crystal & symmetry & system & theory & bulk modulus B [GPa] \\
\hline
orthorhombic HgZn3Se2Te2 & Pmm2 & - & PET-OMat-S+D3(BJ) (machine-learned potential) & 52 \\
ScIrPdB2 & I-4m2 & on the lattice of ScIrCoB2 & HSE06 & 328 \\
MgRuGa & Cmcm & - & PET-OMat-S (machine-learned potential) & 69 \\
cubic TiFeRhGe (titanium iron rhodium germanide) & F-43m & - & PBEsol & 218 \\
trigonal ScAl3S4F4 & P3m1 & lattice fixed to that of Al3GaS4F4 & HSE06+D3 & 33 \\
CaZrN2 & P4/nmm & - & PBEsol & 121 \\
rhombohedral MgBe3SeTe3 & R3m & - & PBEsol & 56 \\
Ca2Cd3Cu2 & C2/m & - & PET-OMat-S (machine-learned potential) & 47 \\
cubic Hf-Fe compound HfFe5 & F-43m & - & PET-OMat-S (machine-learned potential) & 160 \\
trigonal MgCdBe2Te4 (magnesium cadmium beryllium telluride) & P3m1 & - & HSE06 & 46 \\
orthorhombic LiGe2P3 & Imm2 & - & r²SCAN & 60 \\
trigonal CsCdCoH6 (cesium cadmium cobalt hydride) & P312 & - & PBEsol & 35 \\